| Crystal | Space group | System | Theory | Remark | Surface energy [J/m²] |
|---|---|---|---|---|---|
| Ba₂Zn₂O₂SeTe | P3m1 | (112̄0) slab, 6.3 Å thick film | PBEsol | - | 0.46 |
| ZrCoGe | P4/nmm | (100) slab, 13.3 Å thick film | PET-OMat-S (machine-learned potential) | - | 1.90 |
| Cs₂HgF₆ | Fm3̄m | (110) slab, 9.6 Å thick film | HSE06 | doubtful: it includes the strain energy of another functional's geometry | 0.08 |
| InGaF₆ | R3̄ | (112̄0) slab, 12.9 Å thick film | HISS | doubtful: it includes the strain energy of another functional's geometry | 0.79 |
| CaRhSiN | P4/nmm | (100) slab, 5.8 Å thick film | GAM | doubtful: it includes the strain energy of another functional's geometry | 1.25 |
| HgS | Pmmn | (100) slab, 6.3 Å thick film | r2SCAN | - | 0.25 |
| ScTiP | P4/nmm | (101) slab, 13.1 Å thick film | r2SCAN | - | 2.21 |
| In₄P₃Sb | R3m | (112̄0) slab, 4.3 Å thick film | LDA | doubtful: it includes the strain energy of another functional's geometry | 0.53 |
| ScNiSn | Pnma | (100) slab, 9.9 Å thick film | GAM | doubtful: it includes the strain energy of another functional's geometry | 1.61 |
| GaAl₄N₅ | I4/m | (110) slab, 4.6 Å thick film | r2SCAN | - | 2.66 |
| Ca₅ZnPb₃ | P6₃/mcm | (101̄0) slab, 8.1 Å thick film | PET-OMAD-S (machine-learned potential) | - | 0.68 |
| V₃AsN | Cmcm | (110) slab, 8.8 Å thick film | PET-OMAD-S (machine-learned potential) | - | 1.98 |
| Y₂Fe₂CSn₂ | C2/m | (010) slab, 6.1 Å thick film | PBEsol | - | 1.83 |
| RbCrVCl₆ | P312 | (112̄0) slab, 12.4 Å thick film | r2SCAN | - | 0.33 |
| Nb₂MoZn | P4/mmm | (110) slab, 9.2 Å thick film | HSE06 | doubtful: it includes the strain energy of another functional's geometry | 2.41 |
| Y₃Te₂Se | I4/mmm | (110) slab, 5.9 Å thick film | r2SCAN+SOC | doubtful: it includes the strain energy of another functional's geometry | 0.32 |
| Ti₂CoPd | P4/mmm | (110) slab, 7.9 Å thick film | EAM (force field) | - | 1.59 |
| GaAl2As3 | Cmc21 | (010) surface, 10.4 Å film | HSE06 | - | 0.67 |
| CrIr2Pd | R-3m | (11-20) surface, 13.4 Å film | PBEsol | - | 2.92 |
| VMoAs₄ | Cm | (010) slab, 9.8 Å thick film | PBEsol | - | 1.61 |
| TaAs | P6₃/mmc | (101̄0) slab, 8.7 Å thick film | r2SCAN+SOC | doubtful: it includes the strain energy of another functional's geometry | 1.57 |
| Ca₄IrPt | C2/c | (001) slab, 5.2 Å thick film | LDA | doubtful: it includes the strain energy of another functional's geometry | 0.77 |
| Rb2HgGeSe4 | I-42m | (001) surface, 10.4 Å film | r2SCAN+D3(BJ)+SOC | doubtful: it includes the strain energy of another functional's geometry | 0.74 |
| YPtGa4 | Cmcm | (110) surface, 12.2 Å film | GAM | doubtful: it includes the strain energy of another functional's geometry | 1.07 |